AlIn₃Ga₂Te₄S₄ in Pm / PET-OMat-S (machine-learned potential) / elastic Debye temperature θ_D 126.1 K
Cs₂LiGaH₅F in Cm / GGA-PBEsol / elastic Debye temperature θ_D 219.4 K
Cd8Te3SSe4 in R3m / PET-OMat-S (machine-learned potential) / elastic Debye temperature θ_D 169.2 K
BiSb₃Sn₄O₁₄ in R3̄m / SevenNet-0 (machine-learned potential) / elastic Debye temperature θ_D 425.0 K
RuPt₃Ni₂ in C2/m / SevenNet-0 (machine-learned potential) / elastic Debye temperature θ_D 263.2 K
In₂GaAsSb₂ in Imm2 / MACE-MPA-0 (machine-learned potential) / elastic Debye temperature θ_D 201.1 K
CdHgTe2 in P-4m2 / PET-OMAD-S (machine-learned potential) / elastic Debye temperature θ_D 131.6 K
ZnCd3O4 in P-43m / r²SCAN / elastic Debye temperature θ_D 242.7 K